Calculated properties

| Crystal | Case | Theory | Remark | d_min(Al–O) [Å] | Longest Al–O bond length [Å] | Interatomic distance of the Al-C bond (substrate to adsorbate) [Å] |
|---|---|---|---|---|---|---|
| bare α-Al2O3(0001) | surface Al atom (bonded to 3 O, and to C of the adsorbate; 0.3 Å above the adsorbate-free surface's top heavy atom) beside reacted AlMe2(OiPr) (split into C4H10AlO (on Al and O) and CH3 (on Al)), coverage 0.73 per nm² | r2SCAN+rVV10 | other products may be lower | 1.70 | 1.77 | 2.25 |